## GaCuZr [Imm2, no. 44], neutral Cu antisite on the Zr site (site 2 of 2), 24-atom cell
hybrid DFT (HSE06) results
density of states within about 0.4 eV of the Fermi level: 0.469 states/eV per atom

## (112̄0)-oriented ZrHfAsP surface [R3m, no. 160], 7.3 Å film
PET-OMat-S (machine-learned potential) results
surface energy: 1.6 J/m²

## Al₃Pd₂Co [P4/mmm, no. 123], Ru-for-Co substitution, 1 in 4
hybrid DFT (HSE06) results
remark: doubtful: it relaxed to a cell whose proportions differ from the given one's by over 8%
substitution energy: -0.7 eV

## AlGa₂NP₂ [Cm, no. 8], neutral P vacancy (site 3 of 4), 36-atom cell
DFT (r2SCAN) results
calculated widest gap near the Fermi level: 0.251 eV
calculated gap between filled and empty levels: 0.000 eV

## Ir3Co [I4/mmm], (100) surface, 5.6 Å film
DFT-PBEsol results
remark: doubtful
surface energy: 3.3 J/m²

## RhFe₂Zr₃ [P4/mmm, no. 123], neutral Zr vacancy (next to 8 Fe and 6 Zr), 24-atom cell
DFT (r2SCAN) results
mean outward shift of the defect site's first shell of neighbours: -0.026 Å
largest shift of a host atom: 0.098 Å

## Zn₂SeTe [I4̄2m, no. 121]
Stillinger-Weber (force field) results
bulk modulus: 72 GPa

## SnIn₂TeO₈ [Cmmm, no. 65]
r2SCAN0 results
calculated widest gap near the Fermi level: 3.602 eV
calculated gap between filled and empty levels: 3.602 eV